Simulation summary

| crystal | symmetry | case | functional | remark | result |
|---|---|---|---|---|---|
| Pt₂NiCu₃ | C2/m, no. 12 | - | r²SCAN-L | - | near-Fermi-level density of states (DOS, window half-width ≈ 0.2 eV) 0.584 states/eV per atom |
| GaAl5 | P-6m2 | (11-20) surface, 7.1 Å film | MS0 | doubtful: it includes the strain energy of another functional's geometry | surface energy σ 1.06 J m-2 |
| Zr₃TaSe₈ | - | nanosheet | mBEEF | - | work function Φ 5.33 eV |
| (11-20) SnHgS₂ surface | P-3m1, no. 164 | film thickness 10.9 Å | AM05 | doubtful: it includes the strain energy of another functional's geometry | surface energy σ 0.27 J m-2 |
| Mg2ZnSn5O8 | Pmm2 | Li substituting for Mg (site 2 of 2), 1 in 4 | r2SCAN | - | calculated widest band gap in the vicinity of the Fermi level 1.230 eV; calculated HOMO-LUMO energy gap ΔE_HL 0.000 eV |
| NbOBrI2 | C2 | neutral Br vacancy, 30-atom cell, from the pure elements | SevenNet-0+D3(BJ) (machine-learned potential) | - | formation energy E_f 1.78 eV |
| ordered Sn₀.₂₅Si₀.₇₅O₂ | C2, no. 5 | neutral missing Si atom (site 1 of 2), vs. pure elements, 24 atoms/cell | PBEsol | - | formation energy E_f 15.95 eV |
| (110) AgCu₉ surface | Pmmm, no. 47 | film thickness 8.3 Å | HSE06 | doubtful | near-Fermi-level density of states (DOS, window half-width ≈ 0.2 eV) 0.292 states/eV per atom |
| Na₂ScCrO₄ | P2/m, no. 10 | Co replacing Cr, sublattice concentration 1/4 | r²SCAN0 | doubtful | calculated widest band gap in the vicinity of the Fermi level 3.869 eV |
| Cd8Se7Te | Pm | neutral Te-on-Se antisite (site 2 of 5), 32-atom cell | HSE06 | - | mean outward displacement of first-shell atoms from the defect site 0.133 angstrom; maximum displacement of a host atom from its unrelaxed position 0.139 angstrom |
| SrRhCoSi₂ | I-4m2, no. 119 | - | HSE06 | doubtful: it includes the strain energy of another functional's geometry | ΔH_f -0.67 eV per atom |
| Pd₄Ag | C2/m, no. 12 | Li replacing Pd (next to 4 Ag and 8 Pd), sublattice concentration 1/28 | PBEsol | doubtful: it relaxed to a cell whose proportions differ from the given one's by over 8% | near-Fermi-level density of states (DOS, window half-width ≈ 0.4 eV) 1.329 states/eV per atom |